DFT results

| crystal | symmetry | system | theory | result |
|---|---|---|---|---|
| PNO | I212121 | - | PBEsol | lowest optical phonon at the zone centre (negative if imaginary) 214.9 cm⁻¹; mean electronic relative permittivity 3.214; long-wavelength refractive index (mean over directions) 1.793 |
| InSc3 | P63/mmc, #194 | in the unit cell of Ti3In | HSE12s | density of states within about 0.2 eV of the Fermi level 1.319 states/eV per atom |